{"formula": "K2Ni3As3", "sg": "P-6m2", "xc": "r2SCAN+rVV10", "net moment [μB/atom]": 0.00}
{"formula": "Janus SnSeS", "xc": "r2SCAN+rVV10", "net moment [μB/atom]": 0.00}
{"formula": "NaCu2Ge2", "sg": "I4/mmm", "xc": "r2SCAN", "net moment [μB/atom]": 0.00}
{"formula": "CsRbW2O6F2", "sg": "P1", "xc": "r2SCAN", "net moment [μB/atom]": 0.00}
{"formula": "AgAlGeSe4", "sg": "#82", "xc": "r2SCAN+rVV10", "net moment [μB/atom]": 0.00}
{"formula": "CaRh4Si6", "sg": "#187", "xc": "r2SCAN", "net moment [μB/atom]": 0.00}
{"formula": "CuHgSI", "sg": "#33", "xc": "r2SCAN", "net moment [μB/atom]": 0.00}
{"formula": "Sn2SeBr2", "sg": "#11", "xc": "r2SCAN+rVV10", "net moment [μB/atom]": 0.00}
{"formula": "Pd3TlInSe2", "sg": "R-3m", "xc": "r2SCAN", "net moment [μB/atom]": 0.00}
{"formula": "TiTe", "sg": "#187", "xc": "rev-vdW-DF2", "net moment [μB/atom]": 0.00}
{"formula": "BiSeI", "sg": "Pnma", "xc": "r2SCAN+rVV10", "net moment [μB/atom]": 0.00}
{"formula": "Ca3GeSe4", "sg": "#31", "xc": "r2SCAN+rVV10", "net moment [μB/atom]": 0.00}
{"formula": "Cu6Sb", "sg": "P4/mmm", "xc": "PBEsol", "net moment [μB/atom]": 0.00}
{"formula": "PtGeSe", "sg": "#146", "xc": "r2SCAN+rVV10", "net moment [μB/atom]": 0.00}
{"formula": "SrCu2P4", "sg": "I4/mmm", "xc": "r2SCAN", "net moment [μB/atom]": 0.00}
{"formula": "Y2HgZn3", "sg": "#191", "xc": "r2SCAN+rVV10", "net moment [μB/atom]": 0.00}